Simulation summary

crystal	symmetry	functional	remark	energy of formation [eV per atom]
La2LuNi2	Cmmm, no. 65	MACE-MPA-0 (machine-learned potential)	-	-0.27
Cd2SnSiP4	I-42m	r2SCAN meta-GGA	-	-0.18
Pb2IrBiO6	R-3	optB86b-vdW	doubtful: it includes the strain energy of another functional's geometry	-1.18
PdRh2	I4/mmm, no. 139	MS2	-	0.06